Simulation summary

r²SCAN gives cubic Ga3La3O12Sc2 (Ia-3d) a shear modulus of 75 GPa and a Young's modulus of 192 GPa.

GGA-PBEsol predicts that Sc3V7C8 (I4/m) has a shear modulus of 153 GPa and a Young's modulus of 371 GPa.

r²SCAN predicts that tetragonal CTiW (P4/nmm) has a shear modulus of 140 GPa and a Young's modulus of 355 GPa.

r²SCAN gives hexagonal LiNd3S7Si (P6_3) a shear modulus of 38 GPa and a Young's modulus of 96 GPa.

r²SCAN gives triclinic Bi3O18SbSr8 (P-1) a shear modulus of 52 GPa and a Young's modulus of 135 GPa.

r2SCAN+U gives monoclinic NiO3Y a shear modulus of 88 GPa and a Young's modulus of 229 GPa.

r²SCAN gives orthorhombic Ca7O16PdSr8 (Cmcm) a shear modulus of 60 GPa and a Young's modulus of 150 GPa.

r²SCAN predicts that trigonal Ga2Pt9Ta (P-3m1) has a shear modulus of 89 GPa and a Young's modulus of 240 GPa.